Calculations on rhombohedral Cs2TlBiBr6 [R-3] with r2SCAN+rVV10 yield a crystallographic density Dx of 4.80 g/cm³, an energy relative to competing phases of 25 meV/atom and an atomisation energy per atom of 2.91 eV per atom. With GGA-PBE, we obtain for Na2MnO3 [C2/m] a crystallographic density Dx of 3.86 g/cm³, an energy relative to competing phases of -3 meV/atom and an atomisation energy per atom of 4.29 eV per atom. Calculations on cubic SrPd3O4 [Pm-3n] with r²SCAN yield a crystallographic density Dx of 7.83 g/cm³, an energy relative to competing phases of -87 meV/atom, an atomisation energy per atom of 4.49 eV per atom and a N(EF) of 0.14 per eV per atom. Calculations on rhombohedral LiGdPdPb6 [R3m] with r²SCAN yield a crystallographic density Dx of 9.62 g/cm³, an energy relative to competing phases of 166 meV/atom, an atomisation energy per atom of 3.12 eV per atom and a N(EF) of 0.58 per eV per atom. With r²SCAN, we obtain for Ti2Fe3Ni [P63/mmc] a crystallographic density Dx of 6.83 g/cm³, an energy relative to competing phases of 60 meV/atom, an atomisation energy per atom of 4.88 eV per atom and a N(EF) of 0.90 per eV per atom. With GGA-PBE, we obtain for orthorhombic LaMgB8 [Pmmm] a crystallographic density Dx of 4.01 g/cm³, an energy relative to competing phases of 109 meV/atom, an atomisation energy per atom of 5.89 eV per atom and a N(EF) of 0.16 per eV per atom. Calculations on cubic SrMgNiH4 [P2_13] with r²SCAN yield a crystallographic density Dx of 3.57 g/cm³, an energy relative to competing phases of -55 meV/atom and an atomisation energy per atom of 3.00 eV per atom. With r2SCAN+rVV10, we obtain for Hg3OCl2 [Imma] a crystallographic density Dx of 8.01 g/cm³, an energy relative to competing phases of 96 meV/atom and an atomisation energy per atom of 1.83 eV per atom. With GGA-PBE, we obtain for orthorhombic Cs3NaSn4 [Cmcm] a crystallographic density Dx of 4.16 g/cm³, an energy relative to competing phases of -12 meV/atom and an atomisation energy per atom of 2.30 eV per atom. Calculations on tetragonal GdRuPO [P4/nmm] with GGA-PBE yield a crystallographic density Dx of 7.85 g/cm³, an energy relative to competing phases of -52 meV/atom, an atomisation energy per atom of 6.29 eV per atom and a N(EF) of 0.34 per eV per atom. With r²SCAN, we obtain for tetragonal Sc3MgCo2 [P4/mmm] a crystallographic density Dx of 4.18 g/cm³, an energy relative to competing phases of -20 meV/atom, an atomisation energy per atom of 4.13 eV per atom and a N(EF) of 0.35 per eV per atom. Calculations on triclinic K3TaSe6 [P1] (spin polarization neglected) with r²SCAN yield a crystallographic density Dx of 3.93 g/cm³ and an atomisation energy per atom of 3.59 eV per atom.